First-principles data

atomic I adsorbed on Co/Si-terminated CoSi(100) precovered with 4.3 PF3 per nm², slab cell with a surface area of 1.17 nm² by rev-vdW-DF2 → shortest bond from adsorbate I to surface Co 2.58 Å, shortest bond from adsorbate I to surface Si 2.72 Å